We ran PBEsol on a (11-20)-oriented surface of RbGdSe2 (space group No. 166) (d_slab = 8.4 Å) and found that its conduction band minimum below the vacuum level is 3.1 eV.

When the (001) surface of AlTaO4 (space group C2/m) (18.6 Å film) is calculated with r2SCAN, the conduction band minimum below the vacuum level is 2.9 eV.

When the (0001) surface of α-quartz GeO2 (space group P3221) (7.7 Å film) is calculated with LDA, the conduction band minimum below the vacuum level is 6.1 eV.

When a (100)-oriented surface of HfTiO4 (space group No. 113) (d_slab = 4.7 Å) is calculated with PBEsol, the conduction band minimum below the vacuum level is 4.2 eV.

We ran r2SCAN+D3(BJ) on an atomically thin sheet of WSSe (space group No. 164) (2 monolayers) and found that its conduction band minimum below the vacuum level is 3.4 eV.

We ran HSE06 on a sheet of AlCl3 (space group C2/m) (1 layer) and found that its conduction band minimum below the vacuum level is 1.9 eV.

When a (11-20)-oriented surface of SiGe (space group No. 156) (H-passivated thin film, t = 5.9 Å) is calculated with PBE, the conduction band minimum below the vacuum level is 2.9 eV.

When the (110) surface of Cs2SnBr2I4 (space group Imm2) (13.7 Å film) is calculated with HSE06@PBE, the conduction band minimum below the vacuum level is 5.0 eV.

We ran LDA on a (110)-oriented surface of cubic GaN (d_slab = 9.5 Å) and found that its conduction band minimum below the vacuum level is 4.6 eV. In experiments on GaN (P63mc), the electron affinity is 4.1 eV.

We ran PBE on a (100)-oriented surface of Sr2MgB2O6 (space group No. 12) (d_slab = 12.0 Å) and found that its conduction band minimum below the vacuum level is 1.2 eV.

We ran HSE06@PBE on a (110)-oriented surface of LaSO (space group No. 64) (d_slab = 10.7 Å) and found that its conduction band minimum below the vacuum level is 1.2 eV.

We ran PBE on a (001)-oriented surface of rock salt CsI (d_slab = 11.5 Å) and found that its conduction band minimum below the vacuum level is 1.6 eV. Experimentally, CsI (Pm-3m) has an electron affinity of 0.1 eV.

When a (110)-oriented surface of CaHF (space group No. 216) (d_slab = 11.5 Å) is calculated with PBE+D3(BJ), the conduction band minimum below the vacuum level is 0.6 eV.

When the (010) surface of Cs2O6BrCl (space group Cm) (9.6 Å film) is calculated with PBEsol, the conduction band minimum below the vacuum level is 2.3 eV.

We ran HSE06@PBE on a sheet of GaSe and found that its conduction band minimum below the vacuum level is 3.4 eV.

When a (010)-oriented surface of GaSbP2 (space group No. 46) (d_slab = 9.6 Å) is calculated with PBEsol, the conduction band minimum below the vacuum level is 4.0 eV.

When a (10-10)-oriented surface of ZnO (d_slab = 8.4 Å) is calculated with PBEsol+D3(BJ), the conduction band minimum below the vacuum level is 4.6 eV. Experimentally, the (10-10) surface of ZnO (P63mc) has an electron affinity of 4.6 eV (single crystal, (10-10) face, sputtered and annealed, extrapolated to time zero after annealing, ARUPS).

When a (010)-oriented surface of Sr3As4 (space group No. 43) (d_slab = 13.3 Å) is calculated with PBEsol, the conduction band minimum below the vacuum level is 2.8 eV.

When a sheet of InS (space group P63/mmc) (3 layers) is calculated with vdW-DF-C09, the conduction band minimum below the vacuum level is 4.7 eV.

When a (010)-oriented surface of GeSiO4 (space group No. 65) (d_slab = 6.2 Å) is calculated with PBE, the conduction band minimum below the vacuum level is 5.7 eV.

When a (100)-oriented surface of t-ZrO2 (d_slab = 16.3 Å) is calculated with HSE06, the conduction band minimum below the vacuum level is 1.7 eV. In experiments on ZrO2 (phase not stated), the electron affinity is 2.4 eV.

When a (11-20)-oriented surface of K4ZnPAs (space group No. 160) (d_slab = 8.5 Å) is calculated with PBEsol, the conduction band minimum below the vacuum level is 2.5 eV.

We ran r2SCAN on the (100) surface of CrNbO4 (space group I-4m2) (7.7 Å film) and found that its conduction band minimum below the vacuum level is 4.3 eV.

We ran r2SCAN on a (111)-oriented surface of Si (H-passivated thin film, t = 9.4 Å) and found that its conduction band minimum below the vacuum level is 3.6 eV.

We ran LDA on an atomically thin sheet of InSb3Se3Te3 (space group No. 8) (2 monolayers) (remark: doubtful) and found that its conduction band minimum below the vacuum level is 5.3 eV.

We ran PBE0@PBE on a (010)-oriented surface of SrSnS3 (space group No. 62) (d_slab = 5.8 Å) and found that its conduction band minimum below the vacuum level is 3.9 eV.

When a sheet of MoSeTe (space group R3m) (1 layer) is calculated with PBE+D3(BJ) (remark: doubtful), the conduction band minimum below the vacuum level is 4.1 eV.

We ran HSE06@PBE on the (100) surface of stishovite (SiO2) (space group P42/mnm) (6.3 Å film) and found that its conduction band minimum below the vacuum level is 3.6 eV. In experiments on SiO2 (amorphous), the electron affinity is 0.9 eV (298 K).

When a (11-20)-oriented surface of AlBN2 (space group No. 156) (d_slab = 8.6 Å) is calculated with PBE, the conduction band minimum below the vacuum level is 2.4 eV.

We ran LDA on a film with its surfaces parallel to the (0001) planes of Si3N4 (thickness ~7 Å, Sb replacing the outermost N atoms) and found that its conduction band minimum below the vacuum level is 3.8 eV.

When a film with its surfaces parallel to the (001) planes of RbF (ca. 11 Å thick) is calculated with PBE+D3, the conduction band minimum below the vacuum level is 0.8 eV.

When a (11-20)-oriented surface of ferroelectric LiNbO3 (space group No. 161) (d_slab = 7.8 Å) is calculated with PBE, the conduction band minimum below the vacuum level is 4.1 eV. When LiNbO3 (R3c) is measured, the electron affinity is 1.5 eV.